Crystal; Symmetry; System; Functional; Remark; Result
bare Cu(110); -; ordered monolayer of the thiol C4H10S (R-SH → RS* + ½ H2, R = butyl), 4.46 molecules per nm², 2 per cell; optB88-vdW on rev-vdW-DF2 geometries; "this kind of calculation missed its lab check; without the metal adatoms that real thiolates bind; such changes were mostly too negative; noisy by about 0.05 eV; a thicker slab binds a little more weakly"; work-function modification Δϕ due to the coating -0.42 eV
a parallel bilayer of CdI2-type ZnCl2 with its upper layer shifted 7/12 of the cell's long diagonal from AbC CaB stacking; -; sites lettered from the bottom, anions in capitals, AbC AbC is at 1/3; r2SCAN+rVV10; not checked against measurements; "energy difference ΔE from the AbC AbC configuration 5.21 meV per unit cell; vertical distance between the nearest atomic planes of adjacent layers 3.158 Å"
m-hafnia; -; nearest-neighbor Va_{O}–Al_{Hf} pair, on the O site with 3 Hf neighbours at a mean 2.08 Å, net spin 1 μB at charge 0 and 0 μB at charge -1, in a metastable form at charge -1; r²SCAN; such energies were too low in their lab check; vertical excitation energy from the defect level to the CBM, initial charge state -1 1.52 eV
single germanium vacancy near the boundary between SiO2 and (110) Si0.75Ge0.25 pseudomorphically strained to silicon; -; 6.5 Å into the Si0.75Ge0.25 from interface 2, at a site bonded to 1 Ge + 3 Si; HSE; "one site in one model; includes a wider rearrangement of the stack; this method missed its lab check"; effective correlation energy U for defect charge q = -1 0.28 eV
alpha-Al2O3; R-3c; C on Al's site next to Zr on Al's site, charge +1, spin 1/2, about C3 symmetry, nucleus: C with 3 O at 1.39 Å, part of the defect and with the most spin; HSE; this charge is never the stable one; "carbon-13 contact hyperfine coupling 494 MHz; b(¹³C) (where A∥ = a + 2b) 75.7 MHz; spin density integrated over the atom's Voronoi cell 0.674 electrons; PAW-sphere s spin population of the atom 0.076 electrons; integrated p spin density inside the atomic PAW sphere 0.377 electrons"
F⁻-mediated scission of the Si-Si σ bond in SiF3-SiF3 in water (cluster model of silicon); -; 3 further explicit waters, etchant at 1 mol/L, associative path; PBE0-D3(BJ)/SMD//B3LYP-D4; this method missed its lab check; "Gibbs energy of the fourth intermediate relative to the separated reactants, with the bond broken and a new group on the center, 25 °C -23.8 kJ/mol; Gibbs free energy of the product complex relative to the separated reactants at 25 °C -144.0 kJ/mol"
water-solvated [Ag(C2HO4)(H2O)2] complex; -; "T-shaped, singlet, ligand bound by 1 carboxyl O, protonated at carboxyl O; ligand, in any protonation state: oxalate"; ωB97M-V/SMD//B3LYP-D4 with 12 explicit outer waters; -; combined IAO charge of all outer-sphere H2O molecules -0.04 e
β-Si3N4(0001) surface with 6.0 NH2/nm² and 6.0 NH/nm²; -; "reaction N-SiHCl2* + N → N-SiCl2* + NH (hydrogen abstraction by a radical; following N-H* + SiHCl3 → N-SiHCl2* + HCl; the grafted Si is bonded to one NH of the surface), 1.50 nm² cell"; rev-vdW-DF2//r2SCAN+rVV10; "not checked against measurements; no other adsorption site was searched"; adsorption energy prior to reaction (negative values indicate binding) -0.14 eV
glassy GeSe; -; reaction Ge-Ge + H2S → Ge-SH + H-Ge of one molecule with one Ge-Ge bond, at one 2.5 Å bond picked for a low product and as typical, with the attacked Ge bonded to 3 Se and 1 Ge, and the leaving Ge to 4 Ge at angles of 82°, 107° and 112° to the bond; r2SCAN on r2SCAN+rVV10 geometries; "the same calculation in r2SCAN+rVV10 missed its lab check on reaction energies; a learned potential made the glass"; E(product) − E(empty glass) − E(free molecule) 0.73 eV
α-cristobalite SiO2(101) with 4.9 single silanols per nm²; -; band of the antisymmetric Si-O stretch of O bonded to two Si (one mode per cell) at the reacting site after the step O-H* + SiMe3(NMe2) → O-SiMe3* + HNMe2, 1.6 nm² cell; HSE06-D3(BJ); "not checked against measurements; the product may have lower forms"; surface-normal component of the infrared intensity per cell 340 km/mol
cobalt aluminide (CoAl); Pm-3m, #221; random substitution of cobalt by aluminum, 6.1 per 100 lattice sites, or 12% of the Co sites, begun with parallel moments; LDA on PBEsol geometries; -; "mean absolute local magnetic moment 0.00 μ_B; maximum magnitude of the on-site magnetic moment 0.03 μ_B"
monoclinic gallium(III) oxide; -; Zn_{Ga} defect, on the Ga site with 4 O neighbours at a mean 1.84 Å, net spin 2 μB at charge +1 and 1 μB at charge 0, in a metastable form at charge 0; r²SCAN; "one charge would lose its carrier to a band; the host also self-traps holes; from an extrapolated curve; such barriers missed their lab check, and real ones can be far lower"; "classical thermal barrier for hole capture from the 1D configuration-coordinate model, starting charge state 0 0.16 eV; hole capture barrier from Marcus theory (initial charge state 0) 0.18 eV"
CoSi2(111) (Si-terminated)/3C-SiC(111) (Si-terminated) CSL interface with Al in place of Co; -; one solute atom per 1.10 nm², matched at 9:13 surface cells, rotated by 13.9°, SiC strained by 1.5% and 1.5%; RPBE; "the same calculation in r2SCAN missed its lab check; an idealized interface, with no sites tried inside the SiC; includes a transfer of charge that parted faces wouldn't have"; change in Griffith work of interfacial separation per solute atom (Rice-Wang, negative if embrittling), solute on the SiC fracture surface -1.27 eV
bare TiN(100); -; "N atom (in C10H24N3W; bonded to 2 C and W, and to Ti of the surface) of the adsorbed product of the step W(NtBu)2(NMe2)2 → W(NtBu)2(NMe2)* + NMe2*, coverage 0.86 per nm²"; PBEsol ΔSCF on r2SCAN+rVV10 geometries; "its lab check passed, but had no case like this; the product may have lower forms"; "N 1s BE (vs. E_F, one-point calibration to experiment) 399.33 eV; N 1s binding energy shift relative to the substrate peak 1.90 eV"
a-GaZnO (Ga:Zn = 1:5); -; "O atom (bonded to 1 Ga and 2 Zn; to 2 Ga and 2 Zn without the defect; 2.26 Å from the defect) at an O vacancy holding one H (charge +1; as H on metal; the missing O was bonded to 1 Ga and 3 Zn; nearest metals Zn at 1.9 Å, Ga at 2.0 Å, Zn at 2.0 Å, Zn at 2.4 Å and Zn at 3.1 Å)"; r²SCAN; "not checked against measurements; a learned potential made the glass; without the cell's charged background, about 0.2 eV higher per unit of positive charge; with the core hole its sign may differ"; "initial-state O 1s binding energy relative to the average for oxygen in the defect-free film -0.26 eV; change in the atom's initial-state O 1s binding energy on introducing the defect -0.54 eV"
c-indium(III) oxide; -; La_{In} defect, C2-symmetric In site, charge +2, no free-carrier scattering, 1e20 defects/cm³; HSE06 (partly with r2SCAN force constants) + T-matrix and Boltzmann transport; "the same calculation in r2SCAN missed its lab check on dopants that give free carriers; the defect's scattering is probably a little low"; "phonon thermal conductivity at room temperature with mean free paths limited to 20 nm by boundary scattering 3.03 W m⁻¹ K⁻¹; phonon thermal conductivity at room temperature with mean free paths limited to 100 nm by boundary scattering 4.32 W m⁻¹ K⁻¹; phonon thermal conductivity at room temperature with mean free paths limited to 1000 nm by boundary scattering 6.58 W m⁻¹ K⁻¹"